Computed values

[r2SCAN+rVV10] a single Ru adatom on W(110) with Sn in a quarter of its top layer (remark: the added element's arrangement is assumed): energy change on swapping places with a surface atom = -1.175 eV
[hybrid DFT (HSE06)] sapphire (aluminum(III) oxide), aluminum–oxygen divacancy, in its lowest form at each charge (remark: not checked against measurements): Ω_rel for q = -1 with E_F at the valence-band maximum = 4.5 Å³, relaxation volume for q = -1, E_F at the CBM = -3.7 Å³, formation energy shift per percent of tensile biaxial (001) strain, q = -1, at E_F = E_V = -177 meV/%, strain sensitivity of the defect formation energy under [100] uniaxial tensile stress, signed minimum over orientations (q = -1, Fermi level at VBM) = -98 meV/%, maximum strain derivative of the defect formation energy over orientations, uniaxial tension along [100], charge state -1, Fermi level at the VBM = -8 meV/%
[HSE06 + Boltzmann transport with a constant mean free path] Ni3N (trinickel nitride) in P6322, r2SCAN structure (remark: the same calculation in r2SCAN missed its lab check; so anisotropic that a polycrystal's value can lie far from the mean): low-field ordinary Hall constant at 295 K for a field applied along the a direction (positive if hole-like) = 2.38 ×10⁻¹⁰ m³/C, R_H (ordinary, B → 0, B ∥ c, T = 295 K, negative if electron-like) = 4.69 ×10⁻¹⁰ m³/C, directional mean of the ordinary Hall coefficient for ω_cτ ≪ 1 at 295 K (R_H < 0 for electrons) = 3.15 ×10⁻¹⁰ m³/C
[r2SCAN-D4/SMD//B3LYP-D4 with 12 explicit outer waters] the aqueous equilibrium [Cd(H2O)7]²⁺ + C2H6O7P2²⁻ ⇌ [Cd(C2H6O7P2)(H2O)4] + 3 H2O, ligand, in any protonation state: 1-hydroxyethane-1,1-diphosphonate (remark: the same calculation in ωB97M-V/SMD missed its lab check; the method's mean absolute error on like measurements is 1.9 log units): base-10 logarithm of the binding constant K at 25 °C = 8.8
[rev-vdW-DF2] freestanding InSe monolayer with one Se atom replaced by CH: thermodynamically stable charge state with the Fermi level at mid-gap = -1 e
[r2SCAN + harmonic transition-state theory] near-interface V_O in a HfO2/SiO2/Si(001) heterostructure, 0.3 Å into the Si from interface 1, the upper (001) face of Si against SiO2, total charge 0, reaction: Si-Si + H2O → Si-OH + H-Si (remark: one path at one site in one model; only H's modes are counted; no tunnelling; not checked against measurements): hydrogen-to-deuterium isotope effect on the forward reaction rate at 125 °C = 4.3, hydrogen-to-deuterium isotope effect on the forward reaction rate at 400 °C = 2.4, KIE (k_H/k_D) of the reverse reaction at 125 °C = 1.9, KIE (k_H/k_D) of the reverse reaction at 400 °C = 1.6
[DFT (r2SCAN)] a-InGaZnO4 obtained at a quenching rate of 3 K ps⁻¹, Zn atom (bonded to 4 O; 3.48 Å from the defect) at an O vacancy holding two H (charge 0; as two H on metals; the missing O was bonded to 2 In and 1 Ga; nearest metals Ga at 1.9 Å, In at 2.0 Å, In at 2.5 Å, Zn at 3.1 Å and Ga at 3.4 Å) (remark: not checked against measurements; a learned potential made the glass; with the core hole its sign may differ): Zn 1s binding energy shift without final-state effects, relative to the Zn average in the defect-free film = -0.16 eV, Zn 1s binding energy shift in the initial-state approximation, relative to the same atom without the defect = -0.41 eV
[PBEsol ΔSCF on r2SCAN+rVV10 geometries] Mo(110)-(2×1)-O (θ = 1/2, 3-fold hollow sites), C atom (bonded to 2 N, and to Mo of the surface) of intact adsorbed 1,3-dimethylimidazol-2-ylidene, coverage 0.89 per nm² (remark: not checked against measurements): core-level C 1s binding-energy shift (relative to C bonded to 2 N in gaseous IMe, after adding the adsorbate-free surface's work function) = 0.68 eV